Fe<sub>2</sub>InY<sub>3</sub> [P4/mmm, #123]; GGA-PBEsol; E<sub>f</sub> 0.0 eV atom⁻¹
CGe<sub>2</sub>Si<sub>3</sub> [I-4m2, #119]; HSE; calculated band gap 0.0 eV
GaO<sub>6</sub>PS [P312, #149]; DFT-LDA; directionally averaged hole effective mass (harmonic mean) 0.503 m₀
MgCd2ZnS4 [P-42m]; GGA-PBEsol; average electron effective mass 0.17 m₀